Simulation summary

PBEsol on r2SCAN geometries run on GaAs [F-43m, #216], lattice As atom given an initial recoil energy, bonded to 4 Ga, 144-atom cell at 0 K, kicked along [0.75 0.4 1], 54° from pointing at a bonded neighbour, on a line that passes 1.3 Å from the As atom 3.8 Å ahead, one trajectory after a recoil of 14.3 eV (remark: not checked against measurements) finished: energy stored in the relaxed damage = 2.29 eV
one-shot HSE06 on r2SCAN+rVV10 orbitals and geometries run on free-standing (-111) slab of monoclinic (P21/c) HfO2 with 5 cation layers, with 2 H2O taken up on each face per 44 Å² cell (remark: not checked against measurements; sensitive to the arrangement of H) finished: change in ionisation energy from the bare film (from the bulk band edge, mean of both faces) = -0.74 eV
scalar-relativistic r2SCAN run on an isolated pair of neutral S and Sn atoms, lowest electronic state found, positive if the Sn end is positive finished: dipole moment (2 Å apart) = 2.15 D
r2SCAN run on AlN [P6_3mc, #186], Si_Al at the (10-10) IDB* inversion domain boundary, charge +1 (remark: not checked against measurements) finished: segregation energy (on the site nearest the fault plane, negative if bound) = 0.035 eV, segregation energy (on the lowest site near the fault, negative if bound) = -0.096 eV
HSE06 run on 4H-SiC, F(C)–N(C) complex, 4H polytype, charge +1, spin 1/2, on the hexagonal site of C and the quasi-cubic site of C, about C1 symmetry, nucleus: F with 1 Si at 1.61 Å, part of the defect, 2.24 Å from the atom with the most spin (remark: this charge is never the stable one; in a test radical the isotropic part was over 25% off the all-electron value) finished: principal ¹⁹F hyperfine value (smallest in size) = 182 MHz, principal ¹⁹F hyperfine value (middle in size) = 193 MHz, principal ¹⁹F hyperfine value (largest in size) = 325 MHz, core-polarization part of the isotropic ¹⁹F hyperfine coupling = -25.8 MHz
r2SCAN on HSE06 geometries run on hafnon (HfSiO4), Va(Si), charge 0, spin 1, about C1 symmetry, nucleus: O with 1 Si at 1.64 Å and 2 Hf at 2.14 to 2.24 Å, 2.67 Å from the atom with the most spin (remark: a lower, rearranged state exists; the state is in doubt) finished: quadrupole coupling eQVzz/h of ¹⁷O = -2.25 MHz, net spin on the atom (in its Voronoi cell) = 0.021 electrons
rev-vdW-DF2 run on SiH3(NMe2) adsorbed on bare θ-TaN(0001), ending in Ta, coverage 1.12 per nm², reacted: split into SiH2 (on Ta), H (on Ta) and C2H6N (on Ta), 1 Si-H and 1 Si-N bonds opened (remark: the same calculation in r2SCAN+rVV10 missed its lab check; the surface is metastable, as it has a lower form; other products may be lower) finished: reactive adsorption energy from the gas (negative if exothermic) = -4.71 eV
r2SCAN run on amorphous InGaZnO4 quenched at 270 K/ps, Zn atom (bonded to 4 O; 3.25 Å from the defect) at interstitial H (charge +1; as a hydroxyl; nearest metals Zn at 2.3 Å, In at 2.6 Å, Ga at 2.6 Å, Zn at 2.7 Å and In at 3.0 Å) (remark: such values missed their lab check; a learned potential made the glass; the sign means little, as η is near 1) finished: quadrupole coupling C_Q of ⁶⁷Zn = -18.4 MHz, field-gradient asymmetry η = 0.93
r2SCAN on r2SCAN+rVV10 geometries run on (101) surface of α-cristobalite SiO2 with a single-silanol density of 4.9 nm⁻², N atom (in C6H18N3Sn; bonded to 2 C and Sn) of the adsorbed product of the step O-H* + Sn(NMe2)4 → O-Sn(NMe2)3* + HNMe2, coverage 0.61 per nm² (remark: the product may have lower forms) finished: Bader charge of N (ground state) = -1.27 e, Bader charge of N (with the core hole, counting its charge) = -1.18 e, adsorbate's gain of Bader electrons with the core hole (which overstates the charge transfer) = 0.11
harmonic transition-state theory on RPBE//rev-vdW-DF2 run on reaction Ni(iPr-amd)2* → Ni(CH3CH(CH2)NC(CH3)NCH(CH3)CH3)(iPr-amd)* + H* on Al/Ni-terminated NiAl(110) precovered with 21.9 Ni per nm², 1.64 nm² cell, iPr-amd: N,N'-diisopropylacetamidinate (remark: may include the slab's own magnetism; the barrier may be far too high, as the path may not begin at the reactant's lowest pose; may be too fast, as any rise to the separated fragments isn't counted) finished: log10 of the forward rate constant in s⁻¹ (200 °C) = -0.4, log10 of the forward rate constant in s⁻¹ (300 °C) = 1.8, log10 of the forward rate constant in s⁻¹ (400 °C) = 3.3
r2SCAN-D4/SMD//B3LYP-D4 with no outer waters run on the aqueous conversion of [WO2(HPO4)(OH)(H2O)2]⁻ (distorted octahedral, singlet, ligand bound by 1 phosphoryl O, protonated at phosphoryl O) to [WO2(HPO4)(OH)(H2O)]⁻ (octahedral, singlet, ligand bound by 2 phosphoryl O, protonated at phosphoryl O), balanced by liquid water; ligand, in any protonation state: phosphate (remark: not checked against measurements) finished: standard Gibbs energy change at 25 °C = -1.7 kJ/mol
r2SCAN run on Ga2O3 in the amorphous state, Ga atom (bonded to 4 O at 1.80 to 1.94 Å), defect-free, quenched sample 1 (remark: such values missed their lab check; a learned potential made the glass) finished: quadrupole coupling C_Q of ⁷¹Ga = -12.4 MHz, field-gradient asymmetry η = 0.71
PBEsol on r2SCAN geometries run on Pd [Fm-3m], slip by 1/6[11-2] on (111), under 3% tensile strain along the plane's normal, counting the work against that constant stress (remark: not checked against measurements) finished: unstable stacking fault energy (relaxed only along the normal) = 194 mJ/m², fault energy after the whole slip (relaxed only along the normal) = 132 mJ/m²
HSE06 run on V_N defect in the interface region of Si3N4 on Si(001), 1.6 Å into the amorphous Si3N4 from interface 2, at a site bonded to 3 Si (remark: one site in one model; one charge is only metastable; the glass itself may hold the carrier; this method missed its lab check; includes rebonding) finished: mass-weighted displacement ΔQ between the charge states (+1/-1) = 8.0 amu^½ Å
B2GP-PLYP-D3(BJ)//ωB97X-D3(BJ) run on gas-phase dissociative electron attachment e⁻ + TiCp(NH2)2 → TiCp(NH2) + NH2⁻ (remark: not checked against measurements) finished: thermochemical threshold energy at 0 K = 3.25 eV
rev-vdW-DF2 run on reaction Mo(acac)* → Mo(CH3C(O)CHC(CH2)O)* + H* on Mo(111), acac: acetylacetonate (remark: this method puts whole depositions too far uphill) finished: reaction energy (each species adsorbed separately) = -0.58 eV
RPBE//rev-vdW-DF2 run on reaction CoCp(CO)2* → Co(CO)2* + (Cp)* on Co/Si-terminated CoSi2(110) (remark: this method puts whole depositions too far uphill) finished: reaction energy (each species adsorbed separately) = -0.66 eV
ωB97M-V//PBE0-D3(BJ) run on gas-phase reaction Ru(acac)2(CO)2 → Ru(acac)(CO)2 + acac, acac: acetylacetonate (remark: not checked against measurements) finished: reaction enthalpy at 298 K = 309.3 kJ/mol
r2SCAN run on non-crystalline In–Ga–Zn oxide with [In]:[Ga]:[Zn] = 2:1:2, O atom (bonded to 4 In; 3.41 Å from the defect) at an O vacancy holding two H (charge +2; as one H on metal and a hydroxyl; the missing O was bonded to 2 In, 1 Ga and 1 Zn; nearest metals Zn at 1.9 Å, In at 2.2 Å, Ga at 2.4 Å, In at 2.6 Å and Zn at 3.2 Å) (remark: not checked against measurements; a learned potential made the glass; without the cell's charged background, about 0.2 eV higher per unit of positive charge; with the core hole its sign may differ) finished: initial-state O 1s binding-energy shift (relative to its element's mean in the defect-free film) = 0.69 eV, initial-state O 1s binding-energy shift (relative to the same atom without the defect) = 0.02 eV
r2SCAN run on Si [Fd-3m, #227], ordered alloy with beryllium at a site fraction x = 1/16 on the silicon sublattice, neutral Si15Be cell of symmetry F-43m, in tension along [111], other stresses relaxed finished: transverse strain (perpendicular to the load and to [1-10], at 1% tensile strain) = -0.2 %, transverse strain (perpendicular to the load and to [1-10], at 2.5% tensile strain) = -0.6 %, transverse strain (perpendicular to the load and to [1-10], at 5% tensile strain) = -1.3 %, transverse strain (perpendicular to the load and to [1-10], at 7.5% tensile strain) = -1.8 %, transverse strain (perpendicular to the load and to [1-10], at 10% tensile strain) = -2.1 %, transverse strain (perpendicular to the load and to [1-10], at 12.5% tensile strain) = -2.4 %
rev-vdW-DF2 run on Br/NbSi2(10-12) adlayer system with atomic Br on the Si termination, 1.53 nm² cell (remark: the surface itself rearranges; may be far too high, as forms that rebuild the surface were set aside) finished: work function (10.4 per nm²) = 5.18 eV, mean Bader charge per adsorbate (10.4 per nm²) = -0.52 e
r2SCAN+rVV10 run on amorphous TiO2 with 4.1 OH per nm², reaction O-[C4H12NSi]* + MoCl5 → O-MoCl4* + [C4H12NSi]Cl* at a full inhibitor layer of bis(dimethylamino)dimethylsilane (bound by SiMe2(NMe2)2 + H* → SiC4H12N* + C2H7N; 2.0 per nm²), less one molecule per cell,, 1.46 nm² cell (remark: an unconfirmed saddle; one patch of a glass that a learned potential made) finished: reacting Si-Cl distance at the transition state = 2.38 Å, reacting Mo-O distance at the transition state = 1.88 Å, reacting Si-O distance at the transition state = 1.88 Å, reacting Mo-Cl distance at the transition state = 2.48 Å
ωB97M-V//ωB97X-D3(BJ) run on gas-phase dissociation Si(OH)(OMe)2⁺ → Si(OH)(OMe) + OCH3⁺ (rearranged) (remark: not checked against measurements) finished: dissociation energy at 0 K = 3.64 eV
r2SCAN+rVV10 run on initially bare Ir(111), after adsorbing 11.8 Cl per nm², 0.76 nm² cell (remark: a rebuilt layer, which a real surface needn't reach; from a provisional projection) finished: mean ICOHP of the intact back bonds to Ir before the modification (surface Ir bonded to 1 Cl of the added atoms) = -1.53 eV, mean ICOHP of the intact back bonds to Ir after the modification (surface Ir bonded to 1 Cl of the added atoms) = -1.50 eV